Cs₆OTe₂ [Fm3̄m, No. 225] (temperature: 300) was studied in PET-OMAD, anharmonic (SCPH) (on a structure that the potential relaxed and DFT didn't), where its lowest static frequency in the superlattice at 300 K by SCPH in a learned potential equals 17 cm⁻¹, its static frequency of the softest mode that doubles the cell at 300 K by SCPH in a learned potential equals 21 cm⁻¹, its anharmonicity σ at 300 K by SCPH in a learned potential equals 0.34, its vibrational free energy at 300 K by SCPH in a learned potential equals -96.5 meV per atom and its temperature from which it is stable by SCPH in a learned potential equals 0.0 K.

Ta2O5 [I41/amd] (temperature: 300) was studied in PET-MAD, anharmonic (SCPH), on a structure that the potential relaxed and DFT didn't, where its lowest static frequency in the superlattice at 300 K by SCPH in a learned potential equals 21 cm⁻¹, its static frequency of the softest mode that doubles the cell at 300 K by SCPH in a learned potential equals 21 cm⁻¹, its static frequency of the lowest optical mode at Γ, if it's polar, at 300 K by SCPH in a learned potential equals 31 cm⁻¹, its anharmonicity σ, with zero-point motion, at 300 K by SCPH in a learned potential equals 0.26, its vibrational free energy at 300 K by SCPH in a learned potential equals 34.6 meV per atom and its temperature from which it is stable by SCPH in a learned potential equals 0.0 K.

AgCaBr3 [R3c] (temperature: 300) was studied in PET-OMAD, anharmonic (SCPH) (on a structure that the potential relaxed and DFT didn't), where its lowest static frequency in the superlattice at 300 K by SCPH in a learned potential equals 17 cm⁻¹, its static frequency of the softest mode that doubles the cell at 300 K by SCPH in a learned potential equals 24 cm⁻¹, its static frequency of the lowest optical mode at Γ, if it's polar, at 300 K by SCPH in a learned potential equals 37 cm⁻¹, its anharmonicity σ at 300 K by SCPH in a learned potential equals 0.41, its vibrational free energy at 300 K by SCPH in a learned potential equals -70.0 meV per atom and its temperature from which it is stable by SCPH in a learned potential equals 0.0 K.

Within PET-OMat, anharmonic (SCPH), on a structure that the potential relaxed and DFT didn't, ThAsF [P4/nmm, No. 129] (temperature: 300) is found to have a lowest static frequency in the superlattice at 300 K by SCPH in a learned potential of 32 cm⁻¹, a static frequency of the softest mode that doubles the cell at 300 K by SCPH in a learned potential of 32 cm⁻¹, an anharmonicity σ at 300 K by SCPH in a learned potential of 0.26, a vibrational free energy at 300 K by SCPH in a learned potential of -30.8 meV per atom and a temperature from which it is stable by SCPH in a learned potential of 0.0 K.